r²SCAN ΔSCF on r²SCAN+rVV10 geometries gives a Cl atom (bonded to W; accepting an H bond from O; one of 2 alike) of intact adsorbed WCl5 on α-cristobalite SiO2(101) with 4.9 single silanols per nm² (coverage 0.61 per nm²) (remark: its lab check passed, but had no case like this) an E<sub>B</sub>(Cl 2p3/2) (adsorbate-free surface E<sub>vac</sub> = 0, calibrated to one experimental line) of 204.39 eV.